{"compound": "dissociative attachment of a free electron to an isolated YS molecule producing Y and S⁻", "method": "PBE0-D3(BJ)//ωB97X-D3(BJ)", "remark": "not checked against measurements; an atom's spin-orbit lowering may be too small", "thermochemical threshold at 0 K [eV]": 3.41}
{"compound": "the gas-phase dissociative ionization e⁻ + TeH(tBu) → TeH⁺ + tBu + 2 e⁻", "method": "ωB97M-V//ωB97X-D3(BJ)", "remark": "not checked against measurements", "thermochemical threshold at 0 K [eV]": 11.01}
{"compound": "dissociative electron ionisation of isolated ZrCl4(AsH3) (products: ZrCl4, AsH3⁺, 2 e⁻)", "method": "r2SCAN-D4//ωB97X-D3(BJ)", "remark": "not checked against measurements", "thermochemical threshold at 0 K [eV]": 9.97}
{"compound": "gas-phase electron-impact dissociative ionization Au(PH3) + e⁻ → PH3⁺ + Au + 2e⁻", "method": "ωB97M-V//ωB97X-D3(BJ)", "remark": "not checked against measurements", "thermochemical threshold at 0 K [eV]": 10.57}
{"compound": "dissociative electron ionisation of an isolated CH2ClBr molecule into CHClBr⁺, atomic hydrogen and 2 outgoing electrons", "method": "B2GP-PLYP-D3(BJ)//ωB97X-D3(BJ)", "remark": "this method's mean absolute error is over its lab check's limit", "thermochemical threshold at 0 K [eV]": 12.13}
{"compound": "gas-phase electron-impact dissociative ionization InClI2 + e⁻ → I⁺ + InClI + 2e⁻", "method": "PBE0-D3(BJ)//ωB97X-D3(BJ)", "remark": "not checked against measurements", "thermochemical threshold at 0 K [eV]": 12.92}
{"compound": "gas-phase dissociative ionization e⁻ + MgH(OEt) → MgH + OEt⁺ (rearranged) + 2 e⁻", "method": "ωB97M-V//ωB97X-D3(BJ)", "remark": "not checked against measurements", "thermochemical threshold at 0 K [eV]": 10.42}
{"compound": "the gas-phase ion-pair formation e⁻ + RuEt(CO) → Ru(CO)⁻ + C2H5⁺ + e⁻", "method": "CCSD(T)//ωB97X-D3(BJ)", "remark": "not checked against measurements; spin-contaminated", "thermochemical threshold at 0 K [eV]": 9.33}
{"compound": "gas-phase ion-pair formation e⁻ + 2-C4F8 → CF3CFCFCF2⁺ + F⁻ + e⁻", "system": "parent molecule: (E)-octafluoro-2-butene", "method": "B2GP-PLYP-D3(BJ)//ωB97X-D3(BJ)", "remark": "not checked against measurements", "thermochemical threshold at 0 K [eV]": 9.81}
{"compound": "electron-induced heterolysis C2F3I → CFI⁺ + CF2⁻ in the gas phase", "system": "parent molecule: trifluoroiodoethylene", "method": "r2SCAN-D4//ωB97X-D3(BJ)", "remark": "not checked against measurements", "thermochemical threshold at 0 K [eV]": 12.52}
{"compound": "gas-phase dissociative ionization e⁻ + Sn(NMe2)2 → Sn(NMe2)⁺ + NMe2 + 2 e⁻", "method": "r2SCAN-D4//ωB97X-D3(BJ)", "remark": "not checked against measurements", "thermochemical threshold at 0 K [eV]": 8.75}
{"compound": "the gas-phase ion-pair formation e⁻ + Y(vinyl)Cl2 → Y(vinyl)Cl⁺ + Cl⁻ + e⁻", "method": "CCSD(T)//ωB97X-D3(BJ)", "remark": "not checked against measurements", "thermochemical threshold at 0 K [eV]": 7.85}